Calculated properties

When an O atom (bonded to 1 Ga and 2 Zn; to 1 Ga and 3 Zn without the defect; 2.57 Å from the defect) at an O vacancy (charge +2; the missing O was bonded to 2 In and 1 Ga; nearest metals In at 2.5 Å, Ga at 3.0 Å, In at 3.0 Å, Zn at 3.1 Å and In at 3.3 Å) in low-density a-InGaZnO4 model with ρ = 5.53 g·cm⁻³ is calculated with r2SCAN (remark: not checked against measurements; a learned potential made the glass; without the cell's charged background, about 0.2 eV higher per unit of positive charge; with the core hole its sign may differ), the O 1s binding energy shift in the initial-state approximation, relative to the O mean in the pristine film is -0.39 eV and the initial-state O 1s core-level binding energy shift relative to the same atom in the defect-free structure is -0.54 eV.